[HSE06 on r²SCAN geometries] amorphous InGaZnO4 with a low mass density of 5.53 g cm⁻³, Zn atom (neighbours O at 1.92, 2.03 and 2.06 Å; H at 1.66 Å; nearest metal Ga at 2.94 Å; 1.66 Å from the defect) at an O vacancy holding one H (charge +1; as H on metal; the missing O was bonded to 1 Ga and 2 Zn; nearest metals Ga at 1.7 Å, Zn at 2.0 Å, Ga at 3.0 Å, Zn at 3.1 Å and Ga at 3.7 Å) (remark: such values missed their lab check; a learned potential made the glass): C_Q(⁶⁷Zn) = -20.2 MHz, quadrupolar asymmetry parameter η_Q = 0.46